Calculated properties

## BaTiGe in P4/nmm
LDA results
DOS within ~0.2 eV of EF: 1.434 states/eV per atom